Computed values

| crystal | space group | case | theory | calculated E_g [eV] |
|---|---|---|---|---|
| ordered In0.5Ga0.5P0.75As0.25 | Cmm2, #35 | - | M06-SX | 1.57 |
| Hg2Tl4Cl3F | C222, #21 | - | HSE06 | 2.79 |
| VF5 | P4/n, #85 | pressure: 1.5 GPa | rVV10 | 3.12 |
| CuC2N2Se2 | P-1, #2 | cell parameters taken from CuC2N2S2 | r2SCAN+D3(BJ) | 0.27 |
| Cs2GaCl5 | I4mm | - | HSE06 | 4.93 |
| Mg2ScSn | P4/mmm, #123 | (001) plane strained biaxially by +2.4% | r²SCAN | 0.00 |
| LuSeF | P-6m2, #187 | - | HSE06 | 2.53 |
| ZrRhBi | F-43m, #216 | cell parameters taken from ZrRhSb | TPSSh | 1.44 |